{"formula": "BeAl2SiN4", "sg": "No. 121", "xc": "PET-OMat-S (machine-learned potential)", "formation energy per atom [eV per atom]": -1.33}
{"formula": "Mg4AsPN6", "sg": "No. 8", "xc": "r²SCAN", "formation energy per atom [eV per atom]": -0.88}
{"formula": "Mo2Ru", "sg": "No. 139", "xc": "BEEF-vdW", "formation energy per atom [eV per atom]": 0.20}
{"formula": "BeInAlS4", "sg": "I-4", "xc": "HSE", "formation energy per atom [eV per atom]": -1.00}
{"formula": "RbSnS2F", "sg": "P21/m", "xc": "GGA-PBEsol", "formation energy per atom [eV per atom]": -1.38}
{"formula": "YZn2Al", "sg": "No. 166", "xc": "PET-MAD-S 1.6 (machine-learned potential)", "formation energy per atom [eV per atom]": -0.41}
{"formula": "Hf2W2CN2", "sg": "No. 44", "xc": "r2SCAN+SOC", "formation energy per atom [eV per atom]": -0.71}
{"formula": "Sn2SSe", "sg": "C2/m", "xc": "MACE-MPA-0 (machine-learned potential)", "formation energy per atom [eV per atom]": -0.42}
{"formula": "MgCd2Nd", "sg": "No. 225", "xc": "r²SCAN", "formation energy per atom [eV per atom]": -0.33}
{"formula": "In3GaSe4I4", "sg": "No. 1", "xc": "HSE06+D3(BJ)", "formation energy per atom [eV per atom]": -0.77}
{"formula": "Al4P3As", "sg": "No. 166", "xc": "LDA", "remark": "doubtful: it includes the strain energy of another functional's geometry", "formation energy per atom [eV per atom]": -0.35}
{"formula": "Pb7S5Se2", "sg": "No. 166", "xc": "HSE", "formation energy per atom [eV per atom]": -0.58}